Computed values

We ran r2SCAN+rVV10 on Cs2U2ZrSe6 (C2/m) and found that its U 6d projected DOS at the Fermi level (states/eV per U atom) is 0.050, its U 5f projected DOS at the Fermi level (states/eV per U atom) is 0.36, its Zr 4d projected DOS at the Fermi level (states/eV per Zr atom) is 0.098 and its Se 4p projected DOS at the Fermi level (states/eV per Se atom) is 0.024.
When Ta3B4 (Immm) is calculated with r²SCAN, the ρ × λ (worst axis) is 13.0 ×10⁻¹⁶ Ω m².
We ran r²SCAN on YAlGe2 (I4/mmm) and found that its atomic volume is 20 Å³/atom.
When Sc2Hf3Al (Cmmm) is calculated with r²SCAN, the D(E_F) is 1.02 per eV per atom.
When Ti2PdSn (P4/mmm) is calculated with r²SCAN, the logarithmic volume derivative of the magnetic moment is 0.54 and the incompressibility K is 135 GPa.
We ran r²SCAN on La₃Pd₃Al (Cmcm) and found that its heat of formation is -0.8 eV/atom.
We ran r²SCAN on TmMn₆Sn₆ (P6/mmm) and found that its elastic shear modulus is 49.9 GPa, its elastic modulus (E) is 119 GPa, its Poisson coefficient is 0.19, its theoretical density is 8.09 g/cc, its incompressibility K is 64.0 GPa and its universal anisotropy index (5G_V/G_R + K_V/K_R − 6) is 0.10.
We ran r2SCAN+U on La₂CrO₅ (Pnma) and found that its O 2p electron count per atom (filled states) is 4.8 and its oxygen 2p band centre (filled states only, valence band top at zero) is -2.92 eV.
We ran r²SCAN on CaPd₅Au₂ (I4/mmm) and found that its real part of the dielectric function at 633 nm is -5.2 and its imaginary dielectric function ε_2(633 nm) is 15.
We ran r²SCAN on Bi3In5S12 (C2/m) and found that its electron density-of-states effective mass is 1.3 m_0, its conduction band effective density of states N_c at 300 K is 3.7e+19 cm^-3, its energy separation to the next conduction band is 0.10 eV, its hole mass is 2.8 m_0, its valence band DOS mass is 3.0 m_0 and its effective density of states in the valence band at 300 K is 1.3e+20 cm^-3.
When TiMnGa4 (P4/mmm) is calculated with r²SCAN, the atomic volume is 17 Å³/atom.
When ZrRuRhSn (F4̄3m) is calculated with r²SCAN, the net spin moment is 0.2 μ_B/atom.
When Zr3Cu2Zn9 (Immm) is calculated with r²SCAN, the imaginary part of the dielectric constant due to interband transitions at 0.5 eV is 77, the imaginary part of the dielectric constant due to interband transitions at 0.75 eV is 46, the imaginary part of the dielectric constant due to interband transitions at 1 eV is 37, the imaginary part of the dielectric constant due to interband transitions at 1.25 eV is 30, the imaginary part of the dielectric constant due to interband transitions at 1.5 eV is 23 and the imaginary part of the dielectric constant due to interband transitions at 2 eV is 17.
We ran r²SCAN on ThWB₄ (Cmmm) and found that its stiffness matrix element C44 is 220 GPa, its stiffness matrix element C55 is 225 GPa and its stiffness matrix element C66 is 222 GPa.
We ran r²SCAN on BaPd₂Zn₅ (Immm) and found that its Ba 5d projected DOS at the Fermi level (states/eV per Ba atom) is 1.00, its Pd 4d projected DOS at the Fermi level (states/eV per Pd atom) is 0.15 and its Zn 3d projected DOS at the Fermi level (states/eV per Zn atom) is 0.007.
We ran r2SCAN+U on Co₂As₂O₇ (P1̄) and found that its effective hole mass parallel to a is 5.0 m_0.